Formula	System	Method	Remark	Effective coordination number averaged over Nd sites	Average bond length d$_{avg}$ at the Nd site [Å]	Average atoms-in-molecules (AIM) charge on neodymium [e]	Closest Nd···Nd contact distance [Å]	Minimum distance r$_{min}$ from Nd to the O vacancy site [Å]	Average change in the vectors between bonded atoms far from any dopant [Å]
free-standing (001) slab of polar orthorhombic (Pca21) Hf$_{0.5}$Zr$_{0.5}$O$_{2}$ with 6 cation layers	polar axis c, Hf and Zr in alternate planes, 1×2 cell, with 2 × (OH⁻ added on the positive face and H⁺ added on the negative face), doped with 2 Nd for Hf and 1 O vacancy per 53 Å² cell, dopants in the middle layers	r2SCAN+rVV10	not checked against measurements; the doped film is only metastable	6.05	2.344	2.14	3.53	1.82	0.15